Ta4RhAu3 in I4/mmm | PBEsol | density of states within about 0.2 eV of the Fermi level: 0.603 states/eV per atom
tetragonal TiIr | optB88-vdW | density of states within about 0.2 eV of the Fermi level: 1.068 states/eV per atom | mean Fermi velocity: 4.036 10⁵ m/s | Drude plasma energy (mean over directions): 6.190 eV | Drude plasma energy (in the basal plane): 5.803 eV | Drude plasma energy (along c): 6.901 eV | resistivity times mean free path, ρλ (mean over directions): 6.274 10⁻¹⁶ Ω m²
ZrV₂C in P6₃/mmc, No. 194 | r2SCAN | density of states within about 0.2 eV of the Fermi level: 1.217 states/eV per atom
NiB₄ in R-3m, No. 166, under biaxial strain of -2% in the (0001) plane | HSE06 | density of states within about 0.2 eV of the Fermi level: 0.093 states/eV per atom | energy relative to the unstrained cell: 7.683 meV/atom | mean in-plane stress, positive in tension: -8.713 GPa
ZrTiTe₄ in P2/m, No. 10, ε_[001] = -3%, uniaxial | r²SCAN+rVV10 (remark: doubtful) | density of states within about 0.2 eV of the Fermi level: 0.307 states/eV per atom
VSnSSe₃ in Cm, No. 8 | optB86b-vdW | density of states within about 0.2 eV of the Fermi level: 0.490 states/eV per atom | spin polarisation near the Fermi level: 71.86 % | largest spin moment on one atom: 1.212 μB
Mg2NiAu4 in I4/mmm | r²SCAN+rVV10 | density of states within about 0.2 eV of the Fermi level: 0.294 states/eV per atom
Sc₃S₄ in I4/mmm, No. 139, under biaxial strain of +0.8% in the (100) plane | PBEsol | density of states within about 0.2 eV of the Fermi level: 0.267 states/eV per atom | energy relative to the unstrained cell: 1.740 meV/atom | mean in-plane stress, positive in tension: 1.772 GPa
AuRhCu₂ in P4/mmm, No. 123 | HISS (remark: doubtful: it relaxed to a cell whose proportions differ from the given one's by over 8%) | density of states within about 0.2 eV of the Fermi level: 0.439 states/eV per atom | mean Fermi velocity: 5.901 10⁵ m/s | shear modulus (Hill average): 47.79 GPa | Young's modulus (Hill average): 131.0 GPa | elastic constant C11: 269.1 GPa | elastic constant C12: 77.74 GPa
VNbN₂ in Pmm2, No. 25, in the unit cell of TaNbN₂ | LDA | density of states within about 0.2 eV of the Fermi level: 0.158 states/eV per atom | mean Fermi velocity: 2.283 10⁵ m/s
Fe₅Ga in Cmmm, No. 65, under biaxial strain of -0.8% in the (001) plane | HSE06 | density of states within about 0.2 eV of the Fermi level: 0.295 states/eV per atom | spin polarisation near the Fermi level: -27.94 % | largest spin moment on one atom: 3.072 μB | energy relative to the unstrained cell: 0.847 meV/atom | mean in-plane stress, positive in tension: -1.089 GPa
Ru2Si in Fm-3m | HSE06 | density of states within about 0.2 eV of the Fermi level: 0.817 states/eV per atom | mean Fermi velocity: 6.104 10⁵ m/s